First-principles data

## Al(C2H5)3* on Al3Ta(110) (Al-terminated) with 5.0 I per nm² pre-adsorbed, lateral cell area: 1.4 nm²
rev-vdW-DF2 results
remark: this method missed its lab check on clean surfaces; an adsorbed state may be short-lived; it may split as it lands; it binds differently on the clean surface
weakening of adsorption relative to the clean surface (positive if weaker): 0.78 eV

## Si(100)-2×1 with the dangling bond of every dimer atom saturated by one F, etch step (*Si)2(*SiF)SnF + HF(g) → (*Si)2SnF2 + *SiHF (HF breaking the Sn-Si dimer bond; Sn in place of the reacting Si atom), 1.18 nm² slab model
transition-state theory on r2SCAN+rVV10 results
remark: this method missed its lab check on barriers
common logarithm of the rate coefficient in s⁻¹ for crossing the barrier from the adsorbed state at 25 °C: -9.7
common logarithm of the rate coefficient in s⁻¹ for crossing the barrier from the adsorbed state at 250 °C: 0.1
common logarithm of the rate coefficient in s⁻¹ for crossing the barrier from the adsorbed state at 600 °C: 5.3

## monoclinic BiSbTe3 (space group P2/m, #10), rhenium at the bismuth position, alloy with ordered site occupancies
r2SCAN+rVV10 with HSE06 band edges results
remark: an unsure finite-size correction; a charge may not be stable; such peaks were too low in GaN; this method missed its lab check on levels
peak emission energy Eem for hole capture at charge 0 (if radiative): 0.36 eV

## In-Ga-Zn oxide (amorphous, 3:2:1 metal atomic ratio), Ga atom (bonded to 4 O; to 5 O without the defect; 2.97 Å from the defect) at interstitial H (charge -1; as a hydroxyl; nearest metals Ga at 2.3 Å, Zn at 2.6 Å, In at 2.7 Å, Ga at 2.7 Å and Ga at 3.0 Å)
r2SCAN results
remark: not checked against measurements; a learned potential made the glass; it may ionize in a larger cell; metals trap two of the electrons, and in HSE06 such forms are almost never as stable as charge +1; without the cell's charged background, about 0.2 eV higher per unit of positive charge; with the core hole its sign may differ
Ga 1s binding energy shift without final-state effects, relative to the Ga average in the defect-free film: 0.23 eV
initial-state ΔBE(Ga 1s) vs. the same atom without the defect: 0.17 eV

## GaP (F-43m) with Si on 6.25% of the P sites (1.5×10²¹ cm⁻³), periodic array of neutral dopants, at the undoped r2SCAN lattice, no spin-orbit coupling
LAK on r2SCAN geometries results
remark: not checked against measurements
VBM shift upon doping, with host-core alignment: 0.287 eV
remaining spectral weight at the top of the valence band: 87 %
Si character of the VBM: 8.8 %
ΔEC on doping (host-core aligned): 0.082 eV
spectral weight retained by the conduction band edge: 99 %
Si character of the CBM: 1.3 %

## subsurface oxygen occupying an interstitial position in Pd(111), oxygen overlayer of 15.1 atoms/nm² (9 per cell), most loosely bound atom at its most stable interstitial site 2.15–4.3 Å deep, others left adsorbed
rev-vdW-DF2 results
remark: metastable, as a structure with a displaced host atom lies over 1 eV lower
largest atomic displacement in the host lattice caused by all the cell's oxygen atoms together: 0.47 Å
total strain energy of the substrate in the simulation cell, arising from all its O atoms: 1.32 eV

## cubic carbon (space group Fd-3m, #227), substitutional beryllium impurity neighboring a substitutional beryllium impurity, charge 0, spin 1, about C3v symmetry, nucleus: C with 4 C at 1.54 Å, 2.45 Å from the atom with the most spin, mean of 6 alike
HSE06 results
smallest-magnitude principal component of the carbon-13 HFC tensor: 4.70 MHz
¹³C hyperfine tensor eigenvalue with the second-largest absolute value: 4.86 MHz
A(¹³C) principal value (largest in magnitude): 11.0 MHz
core polarisation term of the ¹³C isotropic HFCC: -2.10 MHz

## vacancy-compensated Al-doped Zn0.67Mg0.33O in the layered hexagonal phase, kept flat, with 12.5% Al and 6.25% vacancies per cation site, stress-free, Zn23Mg16Al6O48 SQS supercell, one configuration
r2SCAN+rVV10 results
remark: not checked against measurements
lattice parameter a: 3.413 Å
unit-cell edge c: 4.256 Å

## cluster of 4 Mg atoms on Pt(111), adsorption only, no surface reaction
r2SCAN+rVV10 results
remark: this method missed its lab check; the program warned about an electronic state
flat-lying to heaped or upright conversion energy: 2.41 eV

## SiO2(101) (α-cristobalite, 4.9 single silanols/nm²), band of the antisymmetric C-H stretch of CH3 bonded to C (6 modes per cell) at the reacting site after the step O-HfCl3* + tBuOH → O-HfCl2(OtBu)* + HCl (earlier: HfCl4 binds at O-H and loses Cl as HCl), A_cell = 1.6 nm²
PBEsol results
remark: such values missed their lab check in r2SCAN+rVV10; the product may have lower forms
harmonic freq. (intensity-weighted avg.): 3031 cm⁻¹

## Ti(0001) with 0.8 I per nm² on its terrace, etch step *Ti + *I → TiI(g) (the Ti is an adatom, and takes I from the terrace), 1.19 nm² cell
transition-state theory on RPBE//r2SCAN+rVV10 results
remark: not checked against measurements; its electronic state is in doubt; r2SCAN+rVV10's magnetism here may be an artefact; the products lie above the transition state
log10 of the rate constant for crossing the barrier (in s⁻¹) at 25 °C: 11.2
log10 of the rate constant for crossing the barrier (in s⁻¹) at 250 °C: 11.6
log10 of the rate constant for crossing the barrier (in s⁻¹) at 600 °C: 11.8

## clean InN(0001) surface with indium adatoms in a (2×2) arrangement, neutral Sc atom on In's site, lateral cell area of 1.30 nm²
RPBE//r2SCAN+rVV10 results
remark: r2SCAN+rVV10 missed its lab check
segregation energy from the fifth atomic layer to an adatom's place (negative if favourable): 3.57 eV
segregation energy from the fifth atomic layer to an adatom-bearing site in the top atomic layer (negative if favorable): 0.40 eV
segregation energy from the fifth atomic layer to a threefold top-layer site (negative if favourable): 0.24 eV
ΔE_seg from the 5th to the 3rd atomic layer (negative favours segregation): -0.16 eV

## the aqueous cleavage of the Si-O bond of Si(OH)F2-OH by HF with H3PO4, 3 further explicit waters, etchant at 1 mol/L, its parts already together, associative path
ωB97M-V/SMD//B3LYP-D4 results
remark: this method missed its lab check
reactant-complex free energy at 25 °C, referenced to the free reactants: 28.2 kJ/mol
Gibbs free energy of the first transition state (Si-F bond formation) relative to the separated reactants at 25 °C: 32.6 kJ/mol
G_rel of the 1st intermediate (adduct, T = 25 °C, referenced to separated reactants): 4.4 kJ/mol
G_rel of the 2nd TS (H transfer, 25 °C, reference: reactants at infinite separation): 14.6 kJ/mol
G(INT2, adduct) − G(separated reactants) at 25 °C: 12.6 kJ/mol
Gibbs free energy of the product complex relative to the separated reactants at 25 °C: 10.4 kJ/mol

## non-crystalline Ga-Zn oxide of metal composition Ga:Zn = 2:1, O atom (bonded to 3 Ga; 2.37 Å from the defect) at interstitial H (charge -1; as H on metal; nearest metals Ga at 1.5 Å, Ga at 2.5 Å, Ga at 2.8 Å, Ga at 3.0 Å and Ga at 3.1 Å)
HSE06 on r2SCAN geometries results
remark: such values missed their lab check; a learned potential made the glass; usually not the lowest form at this charge
electric quadrupole coupling constant C_Q of the O-17 nucleus: 5.64 MHz

## monoclinic zirconium oxide (space group P2_1/c, #14), tantalum at the zirconium position neighboring yttrium at the zirconium position, charge state 0
r2SCAN results
QTAIM charge of a single O atom 0.6 Å away from the defect centre: -1.25 e
average Bader charge of 2 O atoms 2.4 Å from the defect center: -1.31 e
QTAIM charge of a single O atom 2.5 Å away from the defect centre: -1.31 e
QTAIM charge of a single Zr atom 2.8 Å away from the defect centre: 2.66 e
QTAIM charge of a single O atom 2.8 Å away from the defect centre: -1.26 e
QTAIM charge of a single O atom 2.9 Å away from the defect centre: -1.35 e

## non-crystalline In-Zn oxide of metal composition In:Zn = 1:3, O atom (bonded to 2 In and 1 Zn at 1.94 to 2.14 Å), sample 5, generated by quenching, no defect introduced
HSE06 on r2SCAN geometries results
remark: such values missed their lab check; a learned potential made the glass; the sign means little, as η is near 1
electric quadrupole coupling constant C_Q of the O-17 nucleus: 4.02 MHz

## hexagonal La2O3 (space group P-3m1), Ge on La's site next to N on O's site, charge +1, spin 1/2, on the O site with 4 La at a mean 2.39 Å, about C1 symmetry
r2SCAN on HSE06 geometries results
remark: this charge is never the stable one
summed spin population Σρ(Ge): 0.00 electrons
summed spin population Σρ(La): 0.01 electrons
summed spin population Σρ(N): 0.80 electrons
summed spin population Σρ(O): 0.19 electrons

## Si-terminated HfSi(210) slab with CH3I adsorbed (bulk axes b < c < a)
r2SCAN+rVV10//rev-vdW-DF2 results
remark: the same calculation in rev-vdW-DF2 missed its lab check
energy of adsorption (negative = exothermic): -1.05 eV
formation energy E_f with respect to gaseous CH4, HI and H2: -0.31 eV

## In-Ga-Zn oxide (amorphous, 1:4:1 metal atomic ratio), O atom (bonded to 1 In and 2 Ga at 1.85 to 2.11 Å) (the lower in coupling of 2 such), sample 7, generated by quenching, no defect introduced
HSE06 on r2SCAN geometries results
remark: such values missed their lab check; a learned potential made the glass
electric quadrupole coupling constant C_Q of the O-17 nucleus: 5.42 MHz

## In-Ga-Zn oxide (amorphous, 2:1:3 metal atomic ratio), Ga atom (bonded to 4 O; 2.90 Å from the defect) at interstitial H (charge +1; as a hydroxyl; nearest metals Zn at 2.4 Å, Zn at 2.5 Å, Zn at 2.6 Å, Ga at 2.9 Å and Zn at 3.2 Å)
r2SCAN results
remark: such values missed their lab check; a learned potential made the glass; includes a lasting rearrangement of the glass
nuclear quadrupole coupling constant C_Q of ⁷¹Ga: -6.2 MHz
EFG tensor asymmetry: 0.77

## non-crystalline In-Ga oxide of metal composition In:Ga = 1:2, O atom (neighbours Ga at 1.86 Å (which has 4 O), Ga at 1.90 Å (5 O), In at 2.07 Å (5 O); 3.8 Å from the defect) at an O vacancy (charge 0; the missing O was bonded to 1 In and 2 Ga; nearest metals Ga at 1.7 Å, In at 1.8 Å, Ga at 2.4 Å, Ga at 3.4 Å and Ga at 3.4 Å)
r2SCAN with a full core hole results
remark: such values missed their lab check; a learned potential made the glass; it may ionize in a larger cell
O K-edge XAS onset shift vs. the same atom in the defect-free structure: 0.33 eV
O K-edge absorption centroid shift relative to the same atom without the defect: -0.19 eV

## (001)-oriented monoclinic HfO2 between (001)-oriented Ti3AlC electrodes, Hf atom (bonded to 6 O at 2.04 to 2.47 Å and 1 H at 2.05 Å; bonded to the added H; 2.9 Å into the monoclinic HfO2(001) from the electrode's outer plane) at interstitial H (1.8 Å into the monoclinic HfO2(001) from the electrode's outer plane) in a stack
r2SCAN results
remark: one small model of the interface; the stack's own moments are left out
ground-state QTAIM charge of Hf: 2.56 e
number of screening electrons drawn onto the core-hole atom in states within roughly 1 eV of the Fermi energy: 0.67

## bare GaAs(111)B-(2×2), reaction SiH4(g) → SiH3* + H* (dissociative adsorption) at two atoms of one trimer (bare As and bare As), lateral cell area of 1.66 nm²
rev-vdW-DF2//r2SCAN+rVV10 results
remark: not checked against measurements; other bonds change too
reaction energy relative to the separated reactants: 1.22 eV

## third transition state in the aqueous oxidation of the Si-Ge bond of Si(OH)2-Ge on an edge of a ten-atom cage cut from silicon and capped with H, as on a (100) face, with Si elsewhere (a cluster model of SiGe) by H2O2, 3 further explicit waters, etchant at 1 mol/L, multistep oxidation; at this point: Ge-O forms, Si-Ge breaks, O-O breaks and 3 H transfers
B3LYP-D4/C-PCM results
distance between the central Si and the leaving Ge: 2.579 Å
imaginary frequency magnitude: 361 cm⁻¹

## elementary step Al(CH3)2F* + * → Al(CH3)F* + CH3* on Rh(211)
r2SCAN+rVV10//rev-vdW-DF2 results
remark: the same calculation in rev-vdW-DF2 missed its lab check; the slab's lower magnetic state isn't used
barrier height from the adsorbed reactant to the transition state: 0.01 eV
transition-state energy relative to the gas-phase reactant: -2.77 eV

## HCOOH* → COOH* + H* on Ru(0001) precovered with 2.0 CH2CHCHCH2/nm², lateral cell area: 1.02 nm²
optB88-vdW//rev-vdW-DF2 results
remark: the same calculation in rev-vdW-DF2 missed its lab check on clean surfaces' barriers
barrier height from the adsorbed reactant to the transition state: 0.38 eV
ETS − E(separately adsorbed products): 1.16 eV
ETS(covered) − ETS(clean), both relative to the gas phase: -0.05 eV

## adsorbed I atom on the Si-terminated NiSi2(111) surface precovered with 5.2 CH2CHCH2/nm², lateral cell area: 1.15 nm²
optB88-vdW//rev-vdW-DF2 results
remark: the same calculation in rev-vdW-DF2 missed its lab check on clean surfaces; the surface itself rearranges; the layer has a lower arrangement that the search missed; the search may have missed a lower arrangement of the layer
energy of adsorption (negative = exothermic): -2.10 eV
weakening of adsorption relative to the clean surface (positive if weaker): 0.43 eV

## gas-phase dissociative ionization e⁻ + Hf(NMe2)2(NEtMe) → Hf(NMe2)(NEtMe) + NMe2⁺ (rearranged) + 2 e⁻
PBE0-D3(BJ)//ωB97X-D3(BJ) results
remark: not checked against measurements
0 K thermochemical threshold energy: 9.75 eV

## wurtzite Al0.67Sc0.33N(0001) film sandwiched between Ti-terminated TiN(111) electrodes under short-circuit conditions, 8 cation planes thick, ordered alloy with zigzag chains of the rarer cation, rock-salt TiN strained to fit the film, abrupt single-domain model, with 1/3 H added for each outermost cation at its top interface, polarized toward the top interface, planes counted from the interface that the polarization points away from
r2SCAN+rVV10 results
remark: not checked against measurements; the electrode is strained by up to 5.6%
layer-resolved out-of-plane cation–anion polar shift (cation layer 1): 0.62 Å
layer-resolved out-of-plane cation–anion polar shift (cation layer 2): 0.52 Å
layer-resolved out-of-plane cation–anion polar shift (cation layer 3): 0.52 Å
layer-resolved out-of-plane cation–anion polar shift (cation layer 4): 0.53 Å
layer-resolved out-of-plane cation–anion polar shift (cation layer 5): 0.53 Å
layer-resolved out-of-plane cation–anion polar shift (cation layer 6): 0.53 Å

## non-crystalline In2O3, O atom (bonded to 4 In; 3.32 Å from the defect) at two interstitial H from a split H2 (charge 0; as one H on metal and a hydroxyl; the metals nearest to either H are In at 1.9 Å, In at 2.1 Å, In at 2.6 Å, In at 2.6 Å and In at 3.1 Å)
r2SCAN results
remark: such values missed their lab check; a learned potential made the glass; includes a lasting rearrangement of the glass; the sign means little, as η is near 1
electric quadrupole coupling constant C_Q of the O-17 nucleus: 1.76 MHz
EFG tensor asymmetry: 0.97

## interstitial H near the interface of SiO2 on Si(110), 3.0 Å into the amorphous SiO2 from interface 2, bonded to 1 O at charge +1, bonded to 1 Si at charge -1
r2SCAN results
remark: one site in one model; shallow levels aren't counted
q for all EF within the Si band gap: 1 e

## GaN(0001) carrying 3 Cl per 4 outermost Ga, one impact of a neutral 35 eV Ar atom, incidence 0° from the normal, target 0.1 Å from the outermost atom, Cl, straight path 0.13 Å from Cl elevated 2.1 Å above the top and 0.40 Å from Ga at the top, T_slab = 0 K
r2SCAN results
remark: not checked against measurements; one trajectory, not a mean; too near zero to tell its sign
total-energy difference, final state (relaxed slab, departed species at rest) minus initial state (undisturbed slab, free projectile): 0.00 eV